First-principles data

Within PBEsol, randomly placed In atoms on Ir sites in Ir (Fm-3m) (12.0 per 100 lattice sites) is found to have a minimum In–In nearest-neighbor distance of 2.78 Å, a minimum In–Ir nearest-neighbor distance of 2.68 Å and a minimum Ir–Ir nearest-neighbor distance of 2.60 Å. Within RPBE ΔSCF on r2SCAN+rVV10 geometries, an F atom (bonded to 3 Pd of the surface) of the adsorbed product of the step WF6 → WF5* + F* on uncovered (111) face of palladium (θ = 0.95 nm⁻²) (remark: not checked against measurements; the product may have lower forms) is found to have a BE(F 1s) + Φ(adsorbate-free surface) − BE(F 1s, F bonded to W in WF6 gas) of -6.06 eV. A pair made of Zr substituting for Hf and F substituting for O (Zr_Hf–F_O) in monoclinic HfO2 (charge 0, spin 1/2, on the O site with 3 Hf at a mean 2.08 Å, about C1 symmetry, nucleus: Hf with 7 O at 2.04 to 2.25 Å, 5.79 Å from the atom with the most spin) was studied in HSE06 (remark: hardly checked against measurements for such a metal; the isotropic part lacks core polarization), where its Hf-177 isotropic HFCC equals 4.95 MHz and its ¹⁷⁷Hf dipolar HFC A_dip (A∥ = A_iso + 2A_dip) equals -0.15 MHz. SiMe3Cl adsorbed on fluorinated α-Al2O3(0001), with 5.1 terminal F and 5.1 bridging F per nm² (molecular adsorption, coverage 0.73 nm⁻²) was studied in r2SCAN+rVV10, where its minimum Cl-Al distance between adsorbate Cl and surface Al equals 2.37 Å, its largest Δd(Si-Cl) on adsorption equals 0.119 Å and its largest Δd(Si-C) on adsorption equals -0.015 Å. polar orthorhombic (Pca21) Hf0.5Zr0.5O2 with Sc on 3.12% of the cation sites and F on 1.56% of the anion sites (stress-free, one quasi-random Zr16Hf15ScO63F cell, single domain, axis 1 the long one and 3 along the polarization as counted from fluorite) was studied in PBEsol (remark: not checked against measurements), where its C11 equals 376 GPa, its C22 equals 383 GPa, its C33 equals 375 GPa, its C23 equals 128 GPa, its C13 equals 114 GPa and its C12 equals 148 GPa. Vacancy-mediated Li diffusion in Ni2Al3 (P-3m1) (substitutional on the Ni site, paired with V_Ni) was studied in r2SCAN, where its net atomic charge of Li from Bader analysis, lowest-energy state equals 0.80 e, its Li magnetic moment in the lowest-energy configuration equals 0 μ_B, its ΔV_rel (ground state) equals 2.2 Å³, its closest Li-Al contact in the lowest-energy structure equals 2.42 Å and its closest Li-Ni contact in the lowest-energy structure equals 2.67 Å. Within r2SCAN ΔSCF on r2SCAN+rVV10 geometries, an F atom (bonded to Nb; F-Nb 1.84 Å) of intact adsorbed NbF5 on uncovered (111) face of copper (θ = 1.14 nm⁻²) (remark: not checked against measurements; a charge-transfer final state, so the main line may lie higher) is found to have a ΔE_B(F 1s) + Φ(adsorbate-free surface), relative to the average over 5 F bonded to Nb in gaseous NbF5 of -2.64 eV and a final-state (screening) part of the F 1s shift (relative to F bonded to Nb in gaseous NbF5, a mean over 5 such atoms, after adding the adsorbate-free surface's work function) of -2.73 eV. Within r2SCAN+rVV10//rev-vdW-DF2, transfer of an H atom from adsorbed Mo((CH3)3CN)2(N(CH3)2)2 to the Mo(110) surface, giving Mo((CH3)3CN)2(CH3NCH2)(N(CH3)2)* + H*, with 24.0 B atoms per nm² already adsorbed (supercell area of 1.75 nm²) (remark: the same calculation in rev-vdW-DF2 missed its lab check on clean surfaces' barriers; the search may have missed a lower arrangement of the layer; the products may have a lower form, or attract) is found to have an E_TS − E(separately adsorbed products) of 0.89 eV. Within BEEF-vdW on rescaled rev-vdW-DF2 geometries, a single Ni_N substitution 4.3 Å below the (100) surface of TiN (remark: the same calculation in rev-vdW-DF2 missed its lab check on pure metals) is found to have a substitution energy (Ni taken from ferromagnetic solid Ni, N returned to gaseous NH3 minus 3/2 H2) of 4.30 eV. Within r2SCAN+rVV10, the reaction Si-O + CH3OH → Si-OCH3 + H-O of one molecule with one Si-O bond in borophosphosilicate glass (BPSG) with 3 B and 2 P atoms per 14 Si atoms (Si28B6P4O75 cell) (at the top of the reaction barrier for one typical 1.61 Å bond, first shell of attacked Si: 4 O, of departing O: 2 Si, starting angle at O 137°) (remark: the glass is a bond-switching model; the highest of 2 saddles) is found to have a ν_imag (rest of the glass frozen) of 83 1/cm, a Si–O distance (attacked atom to leaving atom) of 1.85 Å, an internuclear distance r between the attacked silicon and the oxygen of the attacking molecule of 1.80 Å, a r(O_mol···H_transferred) of 1.47 Å and an O(leaving)–H(transferred) distance of 1.04 Å. Within LAK on r2SCAN geometries, an In atom (bonded to 6 O at 2.08 to 2.34 Å) in amorphous In-Zn mixed oxide with a molar In-to-Zn ratio of 2:1 (quenched sample no. 5, free of defects) (remark: such values missed their lab check, which had only other elements; a learned potential made the glass) is found to have a QCC C_Q for In-115 of 255 MHz. A Zn atom (bonded to 4 O at 1.87 to 2.09 Å) in amorphous phase of In-Ga-Zn-O with 1:4:1 cation stoichiometry (quenched sample no. 5, free of defects) was studied in r2SCAN with semicore states (remark: such values missed their lab check; a learned potential made the glass), where its ⁶⁷Zn quadrupolar coupling constant C_Q equals 26.2 MHz. A pair made of a missing N atom and Ga substituting for Al (v_N–Ga_Al) in AlN (total spin moment of 0 μB in the -1 charge state and 1 μB in the -2 charge state, with a metastable structure in the -1 charge state) was studied in HISS (remark: a lower electronic state was found; such values missed their lab check), where its photoluminescence linewidth at 0 K for recombination of a valence-band hole with the defect in charge state -2 equals 0.48 eV. gaseous Cr(acac)2 (name: bis(acetylacetonato)chromium) was studied in binary-encounter-Bethe (BEB) theory on G0W0 levels//ωB97X-D3(BJ) (remark: not checked against measurements), where its 8 eV total electron ionisation (EI) cross-section equals 0.0237 Å², its 10 eV total electron ionisation (EI) cross-section equals 0.725 Å², its 12 eV total electron ionisation (EI) cross-section equals 2.09 Å², its 15 eV total electron ionisation (EI) cross-section equals 5.17 Å², its 20 eV total electron ionisation (EI) cross-section equals 12.7 Å² and its 30 eV total electron ionisation (EI) cross-section equals 23.8 Å². Within r2SCAN+rVV10, the ligand transfer F* + CH3COOH → CH3COO* + HF, which hands CH3COO to a top Hf atom (originally bonded to 6 F) on (100) surface of HfF4 (1.52 nm² supercell) (remark: this method missed its lab check on barriers; the product has a lower form) is found to have an E_a,overall (largest rise from any state to a later one, incl. desorption) of 1.66 eV. a wurtzite Al0.67Sc0.33N(0001) film sandwiched between Ti-terminated TiN(111) electrodes under short-circuit conditions (8 cation planes thick, ordered alloy with zigzag chains of the rarer cation, rock-salt TiN strained to fit the film, single domain, with In in place of all the outermost cations at its top interface, polarized toward the top interface) was studied in LDA on r2SCAN+rVV10 geometries (remark: the same calculation in HSE06 missed its lab check; the electrode is strained by up to 5.6%; an interface reacted), where its Schottky barrier for electrons Φ_Bn (P away from the contact) equals 0.31 eV, its electron injection barrier at the electrode to which the polarization points equals 0.80 eV, its φ_Bp at the interface where P points from the electrode into the film equals 2.38 eV and its Schottky barrier for holes Φ_Bp (P toward the contact) equals 1.89 eV. a Si dangling bond backed by two O and one Si near the SiO2/Si(110) interface (1.4 Å into the amorphous SiO2 from interface 1, total charge 0, reaction: Si-Cl + H2O → Si-OH + HCl) was studied in r2SCAN+rVV10 (remark: one path at one site in one model; not checked against measurements), where its initial-state energy relative to the isolated neutral passivated site and gas-phase H2O equals -0.47 eV and its final-state energy minus the summed energies of the separate neutral passivated site and gas-phase H2O molecule equals -0.51 eV. The V_Si–N complex in NiSi2 (Fm-3m) (relative to the vacancy-free host, N adjacent to 3 Si and 1 Ni, NH3 as N source and H2 as by-product, pure Si as reservoir for the removed Si) was studied in r2SCAN (remark: not checked against measurements), where its solution energy E_sol excluding zero-point energy equals 2.56 eV and its E_sol (with ZPE) equals 2.16 eV. Within HSE06, C on Si's site near the interface of nitrided SiO2 on the polar faces of 4H-SiC (1.1 Å into the 4H-SiC from interface 2, the C face, (000-1), of 4H-SiC against nitrided SiO2, at a site bonded to 2 C + 2 N) (remark: one site in one model; this method missed its lab check) is found to have a vertical -1-to--2 level measured from the valence band maximum of 4H-SiC of 2.89 eV, an E_relax after vertical transition (-1 → -2) of 0.53 eV, a vertical -2-to--1 level measured from the valence band maximum of 4H-SiC of 1.84 eV, an E_relax after vertical transition (-2 → -1) of 0.51 eV and a configuration coordinate displacement ΔQ for the -1/-2 transition of 1.2 amu^½ Å. one S atom on freestanding h-BN monolayer with a 6-atom vacancy cluster (one hexagon) (at its landing spot on the sheet) was studied in HSE06-D3(BJ) on r2SCAN+rVV10 geometries, where its calculated E_g at Γ (66-atom periodic sheet) equals 3.27 eV. an O vacancy close to the SiO2/Al0.25Ga0.75N interface for the two polar orientations of Al0.25Ga0.75N (SiO2/Al0.25Ga0.75N interface #2 (N-polar, (000-1)), 4.7 Å on the amorphous SiO2 side, bonded to 2 Si) was studied in HSE06 (remark: one site in one model), where its total spin moment in charge state 0 equals 0.00 μ_B and its shortest Si-Si distance across the vacancy in charge state 0 equals 2.42 Å. Within r2SCAN, an O vacancy in amorphous In-Ga-Mg oxide (In:Ga:Mg = 1:1:1) (remark: a learned potential made the glass; not checked against measurements) is found to have a σ over sites of the lowest single-hop barrier for vacancy migration, charge +2 of 0.33 eV. An N atom (in C6H18N3Ti; bonded to 2 C and Ti; one of 3 alike) of the adsorbed product of the step Si-H* + Ti(NMe2)4 → Si-Ti(NMe2)3* + HNMe2 on (2×1)-reconstructed Si0.5Ge0.5(100) with each dimer atom capped by a single H (θ = 0.82 nm⁻²) was studied in HSE06 ΔSCF on r2SCAN+rVV10 geometries (remark: not checked against measurements; one random arrangement of the alloy; the product may have lower forms), where its ΔBE(N 1s) vs. N bonded to 2 C and Ti in Ti(NMe2)4(g) equals 0.01 eV. Ar_i diffusion in TaC (Fm-3m) (stable configuration: substitutional Ar on the C sublattice plus the ejected C atom) was studied in RPBE + harmonic transition-state theory on rescaled r2SCAN geometries and vibrations (remark: not checked against measurements; the small cell strains the interstitial, raising its energy; the small cell strains the saddle, raising its energy; a lower path may have been missed; most of the impurity would be trapped at vacancies, so a measured diffusivity would be lower), where its log10 diffusivity (m²/s, T = 100 °C) equals -52.7, its log10 diffusivity (m²/s, T = 400 °C) equals -32.7, its log10 diffusivity (m²/s, T = 800 °C) equals -23.5, its apparent activation energy of the diffusion coefficient at 400 °C equals 3.32 eV and its common logarithm of the diffusion frequency factor D₀ in m²/s at 400 °C equals -7.9. Li_Ti substitutional defect in amorphous TiB2 (averaged over the different sites) was studied in RPBE on r2SCAN geometries (remark: not checked against measurements; a learned potential made the glass), where its formation energy of the substitutional atom, bulk Li and Ti references equals 1.81 eV. A Ga atom (neighbours O at 1.83, 1.87, 1.88 and 2.03 Å; nearest metal Zn at 2.89 Å; 2.4 Å from the defect) at interstitial H (charge +1; as a hydroxyl; nearest metals Ga at 2.4 Å, Ga at 2.4 Å, Zn at 2.5 Å, Zn at 2.6 Å and Zn at 2.9 Å) in amorphous Ga-Zn mixed oxide with a molar Ga-to-Zn ratio of 1:1 was studied in r2SCAN (remark: such values missed their lab check; a learned potential made the glass), where its C_Q(⁷¹Ga) equals 28.0 MHz and its η_Q equals 0.88. Mo-site-doped 2H-MoTe2 (P63/mmc) with an atomic ratio Os/(Mo + Os) of 4.17% (5.4×10²⁰ cm⁻³) (bulk layered crystal, periodic neutral dopants, undoped r2SCAN+rVV10 lattice, site symmetry mm2, no SOC) was studied in LAK on r2SCAN+rVV10 geometries (remark: not checked against measurements), where its energy of the K conduction-band valley above the conduction-band minimum (undoped host) equals 0.172 eV, its shift on doping of the K conduction valley relative to the conduction band minimum equals -0.031 eV, its depth of the K valence valley below the VBM, undoped host equals 0.025 eV and its doped-minus-undoped depth of the valence valley at K below the valence band edge equals -0.002 eV. Within rev-vdW-DF2, the sublimation 1/2 Fe2(iPr-amd)4(s) → FeC16H34N4(g) (molecular solid, C2/c, 2 f.u. per primitive cell) (remark: this method missed its lab check on differences between like compounds; this functional's sublimation energies depend on the pseudopotentials) is found to have an electronic sublimation energy (no vibrational corrections) of 136.7 kJ/mol and an enthalpy of sublimation at 298 K, estimated as the static sublimation energy minus 2RT of 131.7 kJ/mol. An O atom (neighbours Ga at 1.89 Å (which has 4 O), Zn at 1.97 Å (3 O), Zn at 2.06 Å (4 O), Zn at 2.28 Å (5 O); 2.22 Å from the defect) at an O vacancy (charge +2; the missing O was bonded to 4 Zn; nearest metals Zn at 2.1 Å, Zn at 2.4 Å, Zn at 2.6 Å, Zn at 3.0 Å and Ga at 3.2 Å) in amorphous Ga-Zn mixed oxide with a molar Ga-to-Zn ratio of 1:5 was studied in HSE06 ΔSCF on r2SCAN geometries (remark: not checked against measurements; a learned potential made the glass; includes a lasting rearrangement of the glass; without the cell's charged background, about 0.2 eV higher per unit of positive charge), where its O 1s core-level binding energy shift relative to the O average in the defect-free film equals 0.83 eV. Within one-shot HSE06 on r2SCAN+rVV10 orbitals and geometries, a free-standing (-111) slab of monoclinic (P21/c) Hf0.5Zr0.5O2 with 6 cation layers (Hf and Zr in alternate planes, with 2 H2O taken up on each face, doped with 2 Y for Hf and 1 O vacancy per 44 Å² cell, dopants in the outermost cation layer at the face with the higher vacuum level before doping) (remark: not checked against measurements; sensitive to the arrangement of H; the k-mesh can miss a band edge) is found to have an IE on the side of the slab with the higher vacuum level before doping of 5.88 eV, an ionization energy of the face with the lower pre-doping vacuum level of 7.31 eV, an E_A at the face with the higher vacuum level prior to doping of 0.76 eV, a χ, face with the lower vacuum level pre-doping of 2.20 eV and a calculated electronic band gap (counting any surface states) of 5.12 eV. Within r2SCAN+rVV10//rev-vdW-DF2, SiH3 adsorbed on Si-terminated IrSi(011) (axes b < a < c) precovered with 8.9 Cl per nm² (1.57 nm² cell) (remark: the same calculation in rev-vdW-DF2 missed its lab check on clean surfaces; an adsorbed state may be short-lived) is found to have a ΔE_ads relative to the clean surface (positive = weaker adsorption) of 0.22 eV. Within r2SCAN on rescaled RPBE geometries, an interstitial P atom (P_i) in Ni (Fm-3m) (FM, lowest-energy site, P coordinated by 6 Ni, relative to P2 gas) (remark: not checked against measurements; this functional tends to overestimate metals' moments) is found to have a solution energy E_sol excluding zero-point energy of 0.84 eV and an E_sol incl. RPBE ZPE of 0.89 eV.